DFT results

formula; case; functional; remark; result
Ge(100)-p(2×2) + 6.3 Cl/nm², adsorbed on the bare buckled-dimer surface; 1.28 nm² slab cell; r2SCAN+rVV10; from a provisional projection; "mean ICOHP of the intact back bonds to Ge before the modification (surface Ge bonded to 1 Cl of the added atoms) -4.86 eV; mean ICOHP of the intact back bonds to Ge after the modification (surface Ge bonded to 1 Cl of the added atoms) -4.99 eV"
Si0.5Ge0.5(100)-(2×1), with one H on each dimer atom, after adsorbing 3.3 HCl per nm²; 1.23 nm² slab cell; r2SCAN+rVV10; "a rebuilt layer, which a real surface needn't reach; from a provisional projection; one random arrangement of the alloy"; "mean ICOHP of the intact back bonds to Ge before the modification (lifted surface Si bonded to 3 Cl of the added atoms) -4.98 eV; mean ICOHP of the intact back bonds to Ge after the modification (lifted surface Si bonded to 3 Cl of the added atoms) -5.51 eV"